First-principles data

nitrogen incorporated in place of oxygen in an amorphous In-Ga-O network (In-to-Ga ratio of 1 to 5), mean over sites by DD-PBE0 (remark: a learned potential made the glass; not checked against measurements, and a related check on crystals missed) → charge-state transition level (+/-) under the CBM 1.72 eV, charge-state transition level (+/-) referenced to the VBM 2.62 eV
an interstitial O2 molecule in amorphous In-Ga-Zn oxide (In:Ga:Zn = 2:1:2), mean over sites beside voids by HSE06 (relaxed in HSE06) (remark: a learned potential made the glass; not checked against measurements, and a related check on crystals missed) → charge-state transition level (0/2-) under the CBM 0.48 eV, charge-state transition level (-/2-) under the CBM 0.38 eV
3R-MoS2, Y dopant on a Mo site by HSE06 (remark: a charge may not be stable; not checked against measurements) → charge-state transition level (2-/3-) under the CBM 0.15 eV
Cl on O's site in amorphous InGaZnO4 of low density (4.75 g/cm³), at an O site originally bonded to Zn at 2.06 Å, In at 2.07 Å, In at 2.09 Å by r2SCAN (remark: a learned potential made the glass; not checked against measurements; one site in one model; one of its charges may have a lower form; the ion has left its site, so it's more like an interstitial near a neutral vacancy; includes a lasting rearrangement of the glass) → charge-state transition level (+/-) under the CBM -0.33 eV
O vacancy holding one H in amorphous Ga-Zn oxide (Ga:Zn = 5:1), mean over sites by HSE06 (relaxed in HSE06) (remark: a learned potential made the glass; not checked against measurements; the RPA puts such levels lower in energy; at some sites another trap is over 1 eV lower) → charge-state transition level (+/-) under the CBM -0.05 eV, +1/-1 defect level depth below the conduction band edge (positive = below EC), after any hop to a lower-energy site in each charge state -0.14 eV
interstitial O in amorphous In-Ga-Zn-O with an In:Ga:Zn atomic ratio of 10:1:1, at a site where it rests at charge 0 as a peroxide ion, with O bonded to In at 2.23 Å, In at 2.25 Å, and O bonded to Zn at 1.97 Å, In at 2.26 Å, In at 2.41 Å by HSE06 (remark: a learned potential made the glass; not checked against measurements, and a related check on crystals missed; a single hole may be bound too weakly; one site in one model) → charge-state transition level (-/2-) under the CBM 0.68 eV
O vacancy holding one H in amorphous In-La oxide (In:La = 5:1), mean over sites by HSE06 (remark: a learned potential made the glass; not checked against measurements; the RPA puts such levels lower in energy; some of its traps are shallow in r2SCAN, and may ionise in a larger cell) → charge-state transition level (+/-) under the CBM -0.80 eV, +1/-1 defect level depth below the conduction band edge (positive = below EC), after any hop to a lower-energy site in each charge state -0.94 eV
Cl_O in amorphous In-Ga-Zn-O (In:Ga:Zn = 4:2:3), at an O site originally bonded to In at 2.05 Å, In at 2.10 Å, In at 2.11 Å by r2SCAN (remark: a learned potential made the glass; not checked against measurements; one site in one model; one of its charges may have a lower form; includes a lasting rearrangement of the glass; in a larger cell the conduction band may take its electrons) → charge-state transition level (+/-) under the CBM -1.15 eV
interstitial O in amorphous Ga-Zn oxide (Ga:Zn = 1:2), at a site where it rests at charge 0 as a peroxide ion, with O bonded to Zn at 1.97 Å, Ga at 2.21 Å, Zn at 2.24 Å, and O bonded to Zn at 1.93 Å, Zn at 2.00 Å by HSE06 (relaxed in HSE06) (remark: a learned potential made the glass; not checked against measurements, and a related check on crystals missed; one site in one model; includes a lasting rearrangement of the glass; a lower form of another sort isn't counted) → charge-state transition level (-/2-) under the CBM 2.26 eV, charge-state transition level (-/2-) referenced to the VBM 0.52 eV
interstitial H in amorphous In-W oxide (In:W = 5:1), 165-atom sample no. 4 by r2SCAN (remark: a learned potential made the glass; not checked against measurements; the RPA puts such levels lower in energy) → energy below the CB edge at which the formation energies of the most stable +1 site and the most stable -1 site cross (hydride only for charge -1) -0.91 eV, EC − ε(+1/-1) with each charge state at its lowest-energy site -0.35 eV
O vacancy holding one H in amorphous In-Si oxide (In:Si = 14:1), mean over 4 sites with 4 In around the site by HSE06 (remark: a learned potential made the glass; not checked against measurements; the RPA puts such levels lower in energy; some of its traps are shallow in r2SCAN, and may ionise in a larger cell; leaves out sites that trap nothing; at some sites another trap is over 1 eV lower) → +1/-1 defect level depth below the conduction band edge (positive = below EC), after any hop to a lower-energy site in each charge state -1.47 eV
H_i defect in amorphous In-Ta oxide, cation ratio In:Ta = 5:1, mean over sites by DD-PBE0 (remark: a learned potential made the glass; not checked against measurements; single trapped electrons weren't searched, and may be lower in hybrids; some of its traps are shallow in r2SCAN, and may ionise in a larger cell) → charge-state transition level (+/-) under the CBM -0.23 eV, +1/-1 defect level depth below the conduction band edge (positive = below EC), after any hop to a lower-energy site in each charge state -0.27 eV
chlorine incorporated in place of oxygen in an amorphous Ga-Zn-O network (Ga-to-Zn ratio of 2 to 1), at an O site originally bonded to Ga at 1.94 Å, Zn at 1.97 Å, Zn at 1.98 Å, Ga at 2.13 Å by r2SCAN (remark: a learned potential made the glass; not checked against measurements; one site in one model) → charge-state transition level (+/-) under the CBM -0.47 eV
interstitial H in amorphous In-Ga-Mg-O with an In:Ga:Mg atomic ratio of 1:1:1, 154-atom sample no. 3 by HSE06 (relaxed in HSE06) (remark: a learned potential made the glass; not checked against measurements; the RPA puts such levels lower in energy) → energy below the CB edge at which the formation energies of the most stable +1 site and the most stable -1 site cross (hydride only for charge -1) -0.52 eV, EC − ε(+1/-1) with each charge state at its lowest-energy site -0.21 eV
O_i defect in amorphous In-Zn oxide, cation ratio In:Zn = 5:1, mean over sites by HSE06 (relaxed in HSE06) (remark: a learned potential made the glass; not checked against measurements, and a related check on crystals missed) → charge-state transition level (0/-) under the CBM 0.04 eV
freestanding hexagonal BN monolayer with one B atom replaced by Zn and one H atom adsorbed next to it by r2SCAN+rVV10 + spin-orbit coupling (remark: the conduction band edge is a weakly bound state; such values missed their lab check) → charge-state transition level (+/0) under the CBM 5.71 eV, charge-state transition level (0/-) under the CBM 1.60 eV, charge-state transition level (-/2-) under the CBM -0.28 eV
alpha-quartz GeO2, Ti interstitial defect by HSE06 (remark: a lower state may be missing; less sure for a partly filled d or f shell; the host's gap may be too narrow; this method missed its lab check) → charge-state transition level (+/0) under the CBM 1.08 eV
interstitial O in amorphous In-Ga-Zn oxide (In:Ga:Zn = 3:2:1), at a site where it rests at charge 0 as a peroxide ion, with O bonded to In at 2.28 Å, In at 2.43 Å, In at 2.49 Å, and O bonded to In at 2.14 Å, In at 2.20 Å, In at 2.43 Å by HISS (remark: a learned potential made the glass; not checked against measurements, and a related check on crystals missed; a single hole may be bound too weakly; one site in one model; a lower form of another sort isn't counted) → charge-state transition level (0/-) under the CBM 1.78 eV, charge-state transition level (-/2-) under the CBM 2.00 eV, charge-state transition level (0/-) referenced to the VBM 1.57 eV, charge-state transition level (-/2-) referenced to the VBM 1.35 eV
interstitial H in amorphous In-Sc oxide (In:Sc = 5:1), mean over sites by r2SCAN (remark: a learned potential made the glass; not checked against measurements; the RPA puts such levels lower in energy; some of its traps are shallow in r2SCAN, and may ionise in a larger cell) → charge-state transition level (+/-) under the CBM -0.91 eV, +1/-1 defect level depth below the conduction band edge (positive = below EC), after any hop to a lower-energy site in each charge state -0.92 eV
ferroelectric LiTaO3 [R3c], Si on Li's site by HSE06 (remark: a less sure level; may be too deep; the host's gap is unsure) → charge-state transition level (3+/2+) under the CBM 0.42 eV
Ge1 Si3 [P-4m2, tetragonal], Cr dopant on a Si site, an ordered alloy, on the 2g site with 2 Si + 2 Ge neighbours at a mean 2.38 Å by DD-RSH-CAM (remark: less sure for a partly filled d or f shell; this method missed its lab check) → charge-state transition level (0/-) under the CBM 0.22 eV
Cl_O in amorphous In-Ga-Zn-O (In:Ga:Zn = 1:1:2), mean over sites by HSE06 (relaxed in HSE06) (remark: a learned potential made the glass; not checked against measurements; some of its traps are shallow in r2SCAN, and may ionise in a larger cell) → charge-state transition level (+/-) under the CBM -0.88 eV